Within HSE06 ΔSCF on r²SCAN+rVV10 geometries, a surface Hf atom (bonded to 6 O, and to O of the adsorbate; 1.1 Å below the adsorbate-free surface's top heavy atom; one of 3 alike) beside the adsorbed product of the step Ti(OiPr)4 → Ti(OiPr)3* + OiPr* on pristine (-111) facet of m-HfO₂ (0.76 nm⁻² coverage) (remark: its lab check passed, but had no case like this; the product may have lower forms; less sure for a transition metal in a compound) is found to have a Hf 4f7/2 CLS relative to the substrate component of -0.01 eV.